Computed values

## AlVO4 (aluminum vanadate) in No. 63
TM results
calculated smallest valence-to-conduction band gap at the same k-point: 3.164 eV

## CsKH2S2 in Pm, +2% biaxial strain in the (100) plane
HISS results
calculated smallest valence-to-conduction band gap at the same k-point: 4.540 eV

## KScS2 in P-3m1
hybrid DFT (HSE06) results
calculated smallest valence-to-conduction band gap at the same k-point: 3.419 eV
harmonic average of the effective mass of holes over crystal directions: 0.496 m0
G_Hill: 31.07 GPa
polycrystalline Young's modulus (Hill): 77.66 GPa
elastic modulus C11: 102.6 GPa
elastic modulus C12: 32.73 GPa

## Ti3HfSi2C6 in No. 156, under biaxial strain of +1.5% in the (0001) plane, other dimensions fixed
DFT-PBEsol results
calculated smallest valence-to-conduction band gap at the same k-point: 0.901 eV

## 4H-tin disulfide, applied [1-100]–[11-20] shear of +0.75%
HSE06+D3 results
calculated smallest valence-to-conduction band gap at the same k-point: 2.526 eV
ΔE vs. the undeformed cell: 0.213 meV per atom
σ_shear: 0.361 GPa
lab value: unstrained SnS2 (CdI2 type, P-3m1): smallest direct gap 2.88 eV (single crystal, forbidden direct transitions, optical absorption)

## K3H2F in Immm, at 1.5 GPa
DD-PBE0 results
calculated smallest valence-to-conduction band gap at the same k-point: 7.271 eV

## Zn2Cd2Se3Te in No. 8
HSEsol results
calculated smallest valence-to-conduction band gap at the same k-point: 1.649 eV
harmonic average of the effective mass of holes over crystal directions: 0.260 m0

## Ruddlesden–Popper Ti2Sr3O7, under biaxial strain of +1.6% in the (001) plane, other dimensions fixed
r²SCAN+D3(BJ)-ATM results
calculated smallest valence-to-conduction band gap at the same k-point: 2.573 eV

## cuprite (cuprous oxide), +2.25% axial strain in the [111] direction
LDA+U results
calculated smallest valence-to-conduction band gap at the same k-point: 0.938 eV
lab value: unstrained Cu2O (Pn-3m): band gap 2.2 eV (direct)

## ZnSnF6 (zinc hexafluorostannate) in No. 225
DFT (r2SCAN) results
calculated smallest valence-to-conduction band gap at the same k-point: 4.377 eV

## GaAsO4 (gallium arsenate) in No. 141
vdW-DF-cx results
calculated smallest valence-to-conduction band gap at the same k-point: 0.988 eV

## SnHgAg2S2Se2 in No. 42
PBEsol0 results
calculated smallest valence-to-conduction band gap at the same k-point: 1.109 eV

## RbHO in No. 36
hybrid DFT (HSE06) results
calculated smallest valence-to-conduction band gap at the same k-point: 5.324 eV

## 2H-silicon carbide in No. 186, +0.8% (11-20) biaxial strain
WC results
calculated smallest valence-to-conduction band gap at the same k-point: 3.832 eV
lab value: unstrained SiC (cubic, F-43m): smallest direct gap 6.0 eV (300 K)

## HgZnS2 in Pna21, +1% biaxial strain in the (001) plane
HLE16 results
calculated smallest valence-to-conduction band gap at the same k-point: 1.927 eV

## AlGa2PAs2 in No. 44
HSE12 results
calculated smallest valence-to-conduction band gap at the same k-point: 2.318 eV